First-principles data

At the r2SCAN level, the sodium manganese phosphide Na$_{10}$Mn$_{13}$P$_{12}$ (space group #115) (remark: the magnetic order is undecided) shows a maximum local magnetic moment of 4.15 μ_B, a magnetisation μ$_{0M}$ of 0.09 T and an energy gain of the FM state over the most stable alternative spin configuration of -509 meV per magnetic atom.
At the r2SCAN level, Ruddlesden–Popper Na$_2$Gd$_2$Ti$_3$O$_{10}$ shows a maximum local magnetic moment of 6.91 μ_B, a magnetisation μ$_{0M}$ of 0.00 T and an energy gain of the FM state over the most stable alternative spin configuration of -1 meV per magnetic atom.